{"formula": "ordered Sc0.125Al0.875N", "sg": "Cm", "case": "interstitial B, alloy with an ordered atomic arrangement", "xc": "hybrid DFT (HSE06)", "remark": "a lower state may be missing; this method missed its lab check on levels", "emission linewidth at room temperature for electron capture by the +3 charge state [eV]": 0.61}
{"formula": "m-ZrO2", "case": "complex formed by interstitial H and a substitutional Al impurity at the Zr site, charge -2, C1 symmetry, local vibrational mode: the 3rd highest of 3", "xc": "HSE06 at r²SCAN's lattice", "ω_harm (72-site cell, 1 k-point) [1/cm]": 1005}
{"formula": "the gas-phase ligand exchange IrCl(CO)3 + Al(CH3)3 → Ir(CH3)(CO)3 + Al(CH3)2Cl", "xc": "ωB97X-D3(BJ)", "ΔS_r(T = 298 K, P = 1 bar) [J/(mol K)]": 14.8, "ΔZPE_rxn [kJ mol⁻¹]": 3.4}
{"formula": "monoclinic HfO2", "case": "substitutional Fe impurity at the Hf site, charge -2, spin 2, about C1 symmetry, nucleus: O with 2 Hf at 1.98 to 2.05 Å and 1 Fe at 2.09 Å, 2.09 Å from the atom with the most spin", "xc": "hybrid DFT (HSE06)", "¹⁷O principal hyperfine coupling constant (smallest in magnitude) [MHz]": -7.84, "¹⁷O HFC principal value A_ii (second largest in magnitude) [MHz]": -9.14, "oxygen-17 hyperfine interaction tensor eigenvalue farthest from zero [MHz]": -13.0, "core-polarization contribution to the ¹⁷O isotropic hyperfine coupling constant [MHz]": 0.90}
{"formula": "scission of a ring bond in cyclo[CCHCHCHCH]*, yielding CHCHCHCHC*, on Rh(111)", "xc": "optB88-vdW//rev-vdW-DF2", "remark": "the same calculation in rev-vdW-DF2 missed its lab check", "activation barrier relative to the adsorbed reactant [eV]": 0.90}
{"formula": "ordered Hf0.5Zr0.5O2", "sg": "Pc", "case": "complex formed by a substitutional C impurity at the O site and a substitutional Al impurity at the Hf site, atomically ordered alloy, global-minimum geometry for each charge state q", "xc": "hybrid DFT (HSE06)", "remark": "the supercell may bias an open shell's anisotropy; not checked against measurements", "ΔE_f (q = 0) at a hydrostatic volume change ΔV/V_0 = -1.5% [meV]": 85, "ΔE_f (q = 0) at a hydrostatic volume change ΔV/V_0 = +1.5% [meV]": -96, "change in defect formation energy at -2% biaxial strain in the (001) plane for charge state 0 [meV]": -30, "change in defect formation energy at -1% strain under uniaxial stress along [100], charge state 0 [meV]": -35, "change in defect formation energy at +1% strain under uniaxial stress along [100], charge state 0 [meV]": 25}
{"formula": "gas-phase dissociation Si(iPr)Cl2 → Si(iPr)Cl + Cl", "xc": "PBE0-D3(BJ)//ωB97X-D3(BJ)", "remark": "not checked against measurements", "energy required to break the bond at T = 0 K [eV]": 3.59}
{"formula": "gas-phase dissociative electron attachment e⁻ + Si(NHSiMe3) → Si + NHSiMe3⁻", "xc": "r²SCAN-D4//ωB97X-D3(BJ)", "remark": "not checked against measurements", "E_th (thermochemical, 0 K) [eV]": 2.83}
{"formula": "Si", "sg": "Fd-3m", "case": "tensile loading in the [100] direction, uniaxial stress state", "xc": "DFT (r2SCAN)", "lowest phonon frequency at 25% tensile strain (small-supercell wavevectors, translational modes excluded, negative if imaginary) [THz]": 3.39}
{"formula": "Ge(110) covered with hydrogen except at the reacting site", "case": "band of the Ge-H stretch of GeH bonded to three Ge (one mode per cell) at the reacting site before the step SiH2Cl2(g) → SiHCl2* + H* (at two bonded surface atoms (bare Ge and bare Ge)), 1.4 nm² supercell", "xc": "r²SCAN+rVV10", "average length of the stretching bonds [Å]": 1.550, "longitudinal interatomic force constant (Cartesian IFC) of the bond [eV/Å²]": 14.3}
{"formula": "clean (010)-oriented NiSi surface (Pnma convention, b shorter than a and c)", "case": "Si atom (in Cl4Si2; bonded to 2 Cl and Si, and to Ni of the surface) of reacted Si2Cl6 (split into Cl4Si2 (on Ni and Si) and 2 × Cl (on Si)), coverage = 0.89/nm2", "xc": "PBEsol ΔSCF on r²SCAN+rVV10 geometries", "remark": "not checked against measurements; the thin slab distorts; the surface is metastable, as it has a lower form; other products may be lower", "E_B(Si 2p3/2) + Φ(adsorbate-free surface) − E_B(Si 2p3/2, Si bonded to 3 Cl and Si in Si2Cl6 gas) [eV]": -3.58}
{"formula": "amorphous SiO2 slab bearing 4.1 OH per square nanometer of surface", "case": "band of the Si-O stretch of OH bonded to Si (mixed with the motion of the slab's own bonds; the lower in wavenumber of 2 such; one mode per cell) at the reacting site before the step O-H* + O-Hf(C5H5)(NMe2)2* → (O)2Hf(C5H5)(NMe2)* + HNMe2 (earlier: HfCp(NMe2)3 binds at O-H and loses NMe2 as HNMe2), 1.5 nm² supercell", "xc": "DFT-PBEsol", "remark": "not checked against measurements; one small patch, and a learned potential made the glass", "infrared intensity per cell for polarization perpendicular to the surface [km/mol]": 1.6}
{"formula": "added In atom in a-SiO2", "case": "mean over the most stable site of each cell", "xc": "HSE06 on r²SCAN geometries", "remark": "not checked against measurements; a learned potential made the glass", "trap level E_t − E_v (3+/+) [eV]": 0.87, "trap level E_t − E_v (+/0) [eV]": 5.80}
{"formula": "isolated neutral Be–W atom pair", "case": "zero of energy at infinitely separated atoms, lowest electronic state obtained", "xc": "scalar-relativistic CCSD(T)", "remark": "not checked against measurements; lacks spin-orbit coupling, which matters here", "V(r = 1.3 Å) [eV]": 10.14, "V(r = 1.4 Å) [eV]": 6.669, "V(r = 1.5 Å) [eV]": 4.345, "V(r = 1.6 Å) [eV]": 2.786, "V(r = 1.8 Å) [eV]": 0.673, "V(r = 2 Å) [eV]": -0.662}
{"formula": "reaction Ir(Me-amd)* → Ir(CH3NC(CH2)NCH3)* + H* on Si-terminated IrSi(011) (axes b < a < c)", "case": "Me-amd: N,N'-dimethylacetamidinate", "xc": "optB88-vdW//rev-vdW-DF2", "remark": "this method puts whole depositions too far uphill", "ΔE_rxn (species adsorbed separately) [eV]": 0.28}
{"formula": "beta-SiC", "case": "substitutional H impurity at the C site, charge state +1, H relaxed off-center, resembling an interstitial–vacancy pair, free-carrier scattering neglected", "xc": "r²SCAN + T-matrix and Boltzmann transport", "remark": "this method missed its lab check on dopants that give free carriers; the defect's scattering is probably a little low; may not be converged in the phonon mesh", "critical defect density n_c for a 10% loss of lattice thermal conductivity (LTC) at room temperature [cm^-3]": 2.5e+18, "critical defect density n_c for a 50% loss of lattice thermal conductivity (LTC) at room temperature [cm^-3]": 4.3e+19}
{"formula": "NH3* on F-precovered Mo(321), 7.2 F nm⁻²", "case": "1.11 nm² surface supercell", "xc": "rev-vdW-DF2", "remark": "this method missed its lab check on clean surfaces", "adsorption energy, with more negative values meaning stronger binding [eV]": -1.35, "adsorption energy relative to that on the clean surface (positive = destabilized) [eV]": -0.16}
{"formula": "aqueous reaction H2O + [Si(OH)3(OIn(OH)3)]⁻ → Si(OH)4 + [In(OH)4]⁻", "case": "in pure water, 1 M undissociated molecules, continuum solvation only", "xc": "ωB97M-V/SMD//B3LYP-D4", "remark": "checked against only a few measurements", "reaction free energy at 25 °C [kJ mol⁻¹]": 21.0, "ΔE_rxn (electronic) [kJ mol⁻¹]": 49.2}
{"formula": "clean Ru(0001) surface", "case": "reaction [C2H3O2]* + AlMe3 → Me* + [C2H3O2]AlMe2* (AlMe3 = trimethylaluminium) at a full inhibitor layer of acetic acid (bound by AcOH → C2H3O2* + ½ H2; 7.6 per nm²), less one molecule per cell,, 1.57 nm² supercell, gas pressure 10 Pa", "xc": "transition-state theory on rev-vdW-DF2//r²SCAN+rVV10", "remark": "not checked against measurements; a higher saddle may lie on the way; an unconfirmed saddle; with estimated vibrations", "decadic logarithm of the rate coefficient in s⁻¹ for reaction out of the adsorbed state at 250 °C": 4.9}
{"formula": "gas-phase reaction [Pb(OiPr)2]2 → 2 Pb(OiPr)2", "xc": "ωB97M(2)//PBE0-D3(BJ)", "remark": "not checked against measurements", "dissociation enthalpy at 298 K [kJ mol⁻¹]": 179.9}
{"formula": "AlN", "case": "interstitial H, direction-averaged, defect charge +1, carrier-phonon scattering not included", "xc": "PBEsol (partly with r²SCAN force constants) + T-matrix and Boltzmann transport", "remark": "the same calculation in r2SCAN missed its lab check on dopants that give free carriers; the defect's scattering is probably a little low; rough, as an atom is too loosely held to be harmonic", "lattice thermal conductivity at room temperature for a defect concentration of 1 × 10¹⁷ cm⁻³ [W m⁻¹ K⁻¹]": 308, "phonon thermal conductivity at room temperature and a defect density of 1 × 10¹⁸ cm⁻³ [W m⁻¹ K⁻¹]": 290, "lattice thermal conductivity at room temperature for a defect concentration of 1 × 10¹⁹ cm⁻³ [W m⁻¹ K⁻¹]": 235, "k_ph (300 K, defect conc. 1e20 cm⁻³) [W m⁻¹ K⁻¹]": 113, "lattice thermal conductivity at room temperature for a defect concentration of 1 × 10²¹ cm⁻³ [W m⁻¹ K⁻¹]": 28.8}
{"formula": "amorphous indium gallium zinc oxide with an atomic ratio of In:Ga:Zn = 4:2:3", "case": "Ga atom (bonded to 4 O at 1.82 to 1.92 Å), pristine structure from quench run 4", "xc": "LAK on r²SCAN geometries", "remark": "such values missed their lab check; a learned potential made the glass", "C_Q (e²qQ/h) of ⁷¹Ga [MHz]": -20.5}
{"formula": "gas-phase dissociation HfCl3(dmp)⁻ → HfCl3 + dmp⁻", "case": "dmp: 3-dimethylaminopropyl", "xc": "ωB97M-V//ωB97X-D3(BJ)", "remark": "not checked against measurements", "0 K dissociation energy [eV]": 4.56}
{"formula": "one C solute atom at a substitutional site 2.0 Å under the FM Ni(111) surface", "case": "C moves off-site on relaxation", "xc": "r²SCAN+rVV10 on rescaled rev-vdW-DF2 geometries", "remark": "the same calculation in rev-vdW-DF2 missed its lab check on pure metals", "substitution energy E_sub with μ_C = E(CH4) − 2 E(H2) in the gas phase and μ_Ni from FM bulk Ni [eV]": 3.21, "segregation energy relative to the equivalent site 4.0 Å below the surface (negative if this site is favored) [eV]": -0.42}
{"formula": "amorphous InGaZnO4 (a-InGaZnO4)", "case": "Ga atom (bonded to 4 O; 3.87 Å from the defect) at interstitial H (charge +1; as a hydroxyl; nearest metals Zn at 2.3 Å, Zn at 2.4 Å, Zn at 2.5 Å, In at 2.5 Å and In at 2.7 Å)", "xc": "LAK on r²SCAN geometries", "remark": "such values missed their lab check; a learned potential made the glass", "C_Q (e²qQ/h) of ⁷¹Ga [MHz]": 20.3}
{"formula": "beta-Ga2O3", "case": "substitutional Cr impurity at the Ga site, charge 0, spin 3/2, on the Ga site with 6 O at a mean 2.00 Å, about Cs symmetry, nucleus: Ga with 4 O at 1.83 to 1.86 Å, 3.3 Å from the atom with the most spin", "xc": "PBEsol on HSE06 geometries", "remark": "the isotropic part lacks core polarization", "A_iso(⁶⁹Ga) [MHz]": 13.8, "⁶⁹Ga anisotropic hyperfine parameter b (A∥ = a + 2b) [MHz]": 0.81}
{"formula": "gas-phase dissociation SnMe3(Me-amd) → SnMe3 + Me-amd", "case": "Me-amd: N,N'-dimethylacetamidinato", "xc": "r²SCAN-D4//ωB97X-D3(BJ)", "remark": "not checked against measurements", "energy required to break the bond at T = 0 K [eV]": 2.87}
{"formula": "anatase TiO2", "case": "(001) film strained 50% of the way to the lattice of SrRuO3, space group I41/amd, the ideal anatase cell's axes a ≤ b", "xc": "DFT-PBEsol", "remark": "the same calculation in r2SCAN+rVV10 missed its lab check; r2SCAN+rVV10 missed a lab check of how strain shifts anatase's soft mode", "wavenumber of the soft transverse optical phonon polarised along a [1/cm]": 173, "soft TO mode frequency for E ∥ b [1/cm]": 173, "soft-mode frequency ω_s in the c direction [1/cm]": 341, "ratio of the soft-mode dielectric strength to the ionic permittivity along a": 0.95, "b-axis soft-mode contribution normalized to the b-axis ionic dielectric constant": 0.95, "c-axis soft-mode contribution normalized to the c-axis ionic dielectric constant": 1}
{"formula": "gaseous 2-dimethylaminoethanol (Hdmae)", "case": "N atom (bonded to 3 C), isolated gas-phase molecule", "xc": "PBEsol ΔSCF on r²SCAN+rVV10 geometries", "binding energy E_b of the nitrogen 1s level with respect to the vacuum level on a scale anchored to one measured peak [eV]": 405.18, "N 1s binding energy shift relative to N bonded to 3 H in gas-phase NH3 [eV]": -0.34}
{"formula": "an isolated pair of neutral Na and Cr atoms", "case": "lowest electronic state found, relative to the separate atoms", "xc": "scalar-relativistic ωB97M-V", "remark": "not checked against measurements", "V(r = 1.6 Å) [eV]": 4.750, "V(r = 1.8 Å) [eV]": 2.053, "V(r = 2 Å) [eV]": 0.637, "V(r = 2.2 Å) [eV]": -0.156, "V(r = 2.4 Å) [eV]": -0.589, "V(r = 2.6 Å) [eV]": -0.792}
{"formula": "H2O uptake by the [MoO2F2(OH)]⁻ anion in aqueous solution yielding the [MoO3F2(H2O)]²⁻ dianion and H⁺", "xc": "r²SCAN-D4/SMD//B3LYP-D4 with no outer waters and a literature proton hydration energy", "remark": "the same calculation in ωB97M-V/SMD missed its lab check; the method's mean absolute error on like measurements is 4.0 log units", "pKa value at 25 °C": 11.5}
{"formula": "clean (110)-oriented NiAl surface", "case": "C atom (bonded to 3 H and N; one of 6 alike) of intact adsorbed SiH(NMe2)3, coverage = 1.08/nm2", "xc": "PBEsol ΔSCF on r²SCAN+rVV10 geometries", "remark": "its lab check passed, but had no case like this; at best metastable, as a reacted form is lower; the hole is probably overscreened in this small cell", "C 1s core-level binding energy relative to E_F (calibrated against one experimental peak) [eV]": 286.15}